DFT results

| compound | space group | case | theory | result |
|---|---|---|---|---|
| tetragonal KIr₂Ge₂ | #139 | wavelength: 633, thickness: 10 | r2SCAN meta-GGA | spectrally averaged (400–700 nm) volume-normalised absorption of a small nanosphere in water 16.5 μm² per μm³; spectrally averaged (700–1350 nm) volume-normalised absorption of a small nanosphere in water 9.0 μm² per μm³; mean interband contribution to Im ε between 800 and 2500 nm 10.4 |
| tetragonal Li₁₉Nb₃Rh₂Te₅ | #99 | wavelength: 633, thickness: 10 | r2SCAN meta-GGA | spectrally averaged (400–700 nm) volume-normalised absorption of a small nanosphere in water 27.3 μm² per μm³; spectrally averaged (700–1350 nm) volume-normalised absorption of a small nanosphere in water 15.7 μm² per μm³; mean interband contribution to Im ε between 800 and 2500 nm 17.5 |
| tetragonal HfRh₂Pd | #123 | wavelength: 633, thickness: 10 | DFT (PBEsol) | spectrally averaged (400–700 nm) volume-normalised absorption of a small nanosphere in water 8.9 μm² per μm³; spectrally averaged (700–1350 nm) volume-normalised absorption of a small nanosphere in water 5.6 μm² per μm³; mean interband contribution to Im ε between 800 and 2500 nm 35.5 |
| tetragonal LiMo₂S₄ | #98 | wavelength: 633, thickness: 10 | r2SCAN meta-GGA | spectrally averaged (400–700 nm) volume-normalised absorption of a small nanosphere in water 10.8 μm² per μm³; spectrally averaged (700–1350 nm) volume-normalised absorption of a small nanosphere in water 4.8 μm² per μm³; mean interband contribution to Im ε between 800 and 2500 nm 6.7 |
| tetragonal SrPd₂Ga₂ | #139 | wavelength: 633, thickness: 10 | DFT (PBEsol) | spectrally averaged (400–700 nm) volume-normalised absorption of a small nanosphere in water 34.4 μm² per μm³; spectrally averaged (700–1350 nm) volume-normalised absorption of a small nanosphere in water 4.3 μm² per μm³; mean interband contribution to Im ε between 800 and 2500 nm 29.1 |
| LiPtSb | F-43m | wavelength: 633, thickness: 10 | DFT (PBEsol) | spectrally averaged (400–700 nm) volume-normalised absorption of a small nanosphere in water 43.8 μm² per μm³; spectrally averaged (700–1350 nm) volume-normalised absorption of a small nanosphere in water 2.4 μm² per μm³; mean interband contribution to Im ε between 800 and 2500 nm 18.2 |
| tetragonal MgIr₄ | #87 | wavelength: 633, thickness: 10 | DFT (PBEsol) | spectrally averaged (400–700 nm) volume-normalised absorption of a small nanosphere in water 7.2 μm² per μm³; spectrally averaged (700–1350 nm) volume-normalised absorption of a small nanosphere in water 2.2 μm² per μm³; mean interband contribution to Im ε between 800 and 2500 nm 75.1 |
| cubic Pd₁₀Pt₁₂Cu₅ | #216 | wavelength: 633, thickness: 10 | DFT (PBEsol) | spectrally averaged (400–700 nm) volume-normalised absorption of a small nanosphere in water 14.3 μm² per μm³; spectrally averaged (700–1350 nm) volume-normalised absorption of a small nanosphere in water 2.7 μm² per μm³; mean interband contribution to Im ε between 800 and 2500 nm 54.5 |
| tetragonal Y₄NbTe₅ | #87 | wavelength: 633, thickness: 10 | r2SCAN meta-GGA | spectrally averaged (400–700 nm) volume-normalised absorption of a small nanosphere in water 27.7 μm² per μm³; spectrally averaged (700–1350 nm) volume-normalised absorption of a small nanosphere in water 12.4 μm² per μm³; mean interband contribution to Im ε between 800 and 2500 nm 18.5 |
| cubic TaRu₃C | #221 | wavelength: 633, thickness: 10 | DFT (PBEsol) | spectrally averaged (400–700 nm) volume-normalised absorption of a small nanosphere in water 5.5 μm² per μm³; spectrally averaged (700–1350 nm) volume-normalised absorption of a small nanosphere in water 3.2 μm² per μm³; mean interband contribution to Im ε between 800 and 2500 nm 22.2 |
| Pd2AsTe3Se3 | R3 | wavelength: 633, thickness: 10 | r2SCAN meta-GGA | spectrally averaged (400–700 nm) volume-normalised absorption of a small nanosphere in water 10.9 μm² per μm³; spectrally averaged (700–1350 nm) volume-normalised absorption of a small nanosphere in water 2.2 μm² per μm³; mean interband contribution to Im ε between 800 and 2500 nm 79.6 |
| tetragonal K₃RhAs | #129 | wavelength: 633, thickness: 10 | DFT (PBEsol) | spectrally averaged (400–700 nm) volume-normalised absorption of a small nanosphere in water 37.2 μm² per μm³; spectrally averaged (700–1350 nm) volume-normalised absorption of a small nanosphere in water 32.2 μm² per μm³; mean interband contribution to Im ε between 800 and 2500 nm 9.5 |
| cubic Mg₄Hf₃TiRh₈ | #221 | wavelength: 633, thickness: 10 | DFT (PBEsol) | spectrally averaged (400–700 nm) volume-normalised absorption of a small nanosphere in water 15.7 μm² per μm³; spectrally averaged (700–1350 nm) volume-normalised absorption of a small nanosphere in water 5.0 μm² per μm³; mean interband contribution to Im ε between 800 and 2500 nm 53.0 |
| orthorhombic VPd₂ | #71 | - | r2SCAN meta-GGA | spectrally averaged (400–700 nm) volume-normalised absorption of a small nanosphere in water 9.4 μm² per μm³ |
| tetragonal Au₂Zn₂Sn | #139 | wavelength: 633, thickness: 10 | DFT (PBEsol) | spectrally averaged (400–700 nm) volume-normalised absorption of a small nanosphere in water 11.2 μm² per μm³; spectrally averaged (700–1350 nm) volume-normalised absorption of a small nanosphere in water 2.2 μm² per μm³; mean interband contribution to Im ε between 800 and 2500 nm 59.4 |
| trigonal PdTe₅Se₃ | #156 | - | r2SCAN+rVV10 | spectrally averaged (400–700 nm) volume-normalised absorption of a small nanosphere in water 9.6 μm² per μm³ |
| hexagonal ScAgGe | #189 | - | r2SCAN meta-GGA | spectrally averaged (400–700 nm) volume-normalised absorption of a small nanosphere in water 12.1 μm² per μm³ |
| cubic Sc₂PtAg | #225 | wavelength: 633, thickness: 10 | DFT (PBEsol) | spectrally averaged (400–700 nm) volume-normalised absorption of a small nanosphere in water 23.7 μm² per μm³; spectrally averaged (700–1350 nm) volume-normalised absorption of a small nanosphere in water 9.4 μm² per μm³; mean interband contribution to Im ε between 800 and 2500 nm 28.0 |
| cubic PdSnTe | #216 | - | r2SCAN meta-GGA | spectrally averaged (400–700 nm) volume-normalised absorption of a small nanosphere in water 11.9 μm² per μm³ |
| hexagonal KHgSb | #194 | - | r2SCAN+rVV10 | spectrally averaged (400–700 nm) volume-normalised absorption of a small nanosphere in water 9.1 μm² per μm³ |
| Mg3NiPt2Sn3 | P3m1 | - | r2SCAN meta-GGA | spectrally averaged (400–700 nm) volume-normalised absorption of a small nanosphere in water 25.6 μm² per μm³ |
| SrPt2Ga2 | P4/nmm | wavelength: 633, thickness: 10 | r2SCAN meta-GGA | spectrally averaged (400–700 nm) volume-normalised absorption of a small nanosphere in water 27.7 μm² per μm³; spectrally averaged (700–1350 nm) volume-normalised absorption of a small nanosphere in water 4.9 μm² per μm³; mean interband contribution to Im ε between 800 and 2500 nm 44.5 |
| rhombohedral Nb₂In₇C | #166 | wavelength: 633, thickness: 10 | DFT (PBEsol) | spectrally averaged (400–700 nm) volume-normalised absorption of a small nanosphere in water 7.3 μm² per μm³; spectrally averaged (700–1350 nm) volume-normalised absorption of a small nanosphere in water 1.7 μm² per μm³; mean interband contribution to Im ε between 800 and 2500 nm 103.2 |
| rhombohedral Au₅Ga₄Sb₃ | #166 | wavelength: 633, thickness: 10 | DFT (PBEsol) | spectrally averaged (400–700 nm) volume-normalised absorption of a small nanosphere in water 11.0 μm² per μm³; spectrally averaged (700–1350 nm) volume-normalised absorption of a small nanosphere in water 2.1 μm² per μm³; mean interband contribution to Im ε between 800 and 2500 nm 74.6 |